compound & symmetry & theory & result \\
\hline
Co$_{2}$CaBaF$_{8}$ & P-1 & r2SCAN+U & averaged Ba self-IFC 122 N/m; averaged Ca self-IFC 130 N/m; averaged Co self-IFC 189 N/m; averaged F self-IFC 93 N/m \\
Cs2Te & Pnma & r2SCAN+rVV10 & averaged Cs self-IFC 24 N/m; averaged Te self-IFC 36 N/m \\
BiGa$_{8}$As$_{7}$ & F-43m & r²SCAN & averaged Ga self-IFC 144 N/m; averaged Bi self-IFC 190 N/m; averaged As self-IFC 168 N/m \\
NdNaSe$_{2}$ & R-3m & r2SCAN+rVV10 & averaged Na self-IFC 28 N/m; averaged Nd self-IFC 119 N/m; averaged Se self-IFC 85 N/m \\